Simulation summary

Re-doped InGaZnO<sub>4</sub> (R3m, 11.1% of Zn sites substituted, 1.4×10²¹ cm⁻³) (structure with Ga and Zn occupying different layers, periodically repeated neutral dopant, undoped r2SCAN lattice parameters, site symmetry 1, scalar-relativistic) was studied in r2SCAN meta-GGA (remark: not checked against measurements; another form is close in energy, and other methods may prefer it), where its band centre of the majority-spin Re d states in the conduction band above the VBM equals 2.15 eV, its E<sub>d</sub>,min − E<sub>V</sub> for the majority-spin Re d level in the conduction band equals 1.94 eV, its upper edge of the majority-spin Re d band in the conduction band, above the VBM equals 2.34 eV, its percent occupancy of the majority-spin Re d resonant level in the conduction band equals 100 % and its Re weight of the majority-spin Re d level in the conduction band equals 60 %.